Computed values

Calculations on In2Ga2Sb3P (R3m) (+4.5% uniaxial strain along [11-20], other dimensions held) with r2SCAN+D4 yield an axial stress under uniaxial loading (tensile positive) of 3.752 GPa.
Calculations on orthorhombic CdPb3SeTe3 (Pmmm, No. 47) (-3.6% axial strain along [010] at fixed cross-section) with DFT-LDA yield an axial stress under uniaxial loading (tensile positive) of -5.740 GPa.
Calculations on monoclinic bismuth antimonide (BiSb) (P21/m, No. 11) (-3% axial strain along [001] at fixed cross-section) with DFT (PBE) yield an axial stress under uniaxial loading (tensile positive) of -3.204 GPa.
Calculations on hexagonal AgInSn2 (P-6m2, No. 187) (-3% axial strain along [11-20] at fixed cross-section) with DFT (PBEsol) yield an axial stress under uniaxial loading (tensile positive) of -2.131 GPa.
With DFT (PBE), we obtain for monoclinic Ge3N8Si3 (C2, No. 5) (+3.6% axial strain along [100] at fixed cross-section) an axial stress under uniaxial loading (tensile positive) of 14.16 GPa.
Calculations on monoclinic MoO6W (P21/m, No. 11) (+3% axial strain along [001] at fixed cross-section) with DFT (PBE) yield an axial stress under uniaxial loading (tensile positive) of 5.768 GPa.
With DFT (PBE), we obtain for tetragonal AgCo4Cu3 (I4/mmm, No. 139) (+2.4% axial strain along [001] at fixed cross-section) (remark: doubtful) an axial stress under uniaxial loading (tensile positive) of 4.759 GPa.
With DFT (PBE), we obtain for Ba3SrO2I4 (Cm) (-3.6% uniaxial strain along [010], other dimensions held) an axial stress under uniaxial loading (tensile positive) of -2.158 GPa.
Calculations on Co3NiCu (R3m) (-1.6% uniaxial strain along [0001]) with DFT (PBEsol) (remark: doubtful) yield an axial stress under uniaxial loading (tensile positive) of -5.917 GPa.
Calculations on Mg5ZnO6 (P2/m) (-3.6% uniaxial strain along [001]) with PBE+D3 yield an axial stress under uniaxial loading (tensile positive) of -10.98 GPa.
With DFT-LDA, we obtain for tetragonal AlCuPt2 (P4/mmm, No. 123) (uniaxially strained by -1.5% along [110]) (remark: doubtful) an axial stress under uniaxial loading (tensile positive) of -4.773 GPa.
Calculations on tetragonal Al4CuRh (I422, No. 97) (uniaxially strained by +2% along [001]) with DFT (PBEsol) yield an axial stress under uniaxial loading (tensile positive) of 3.069 GPa.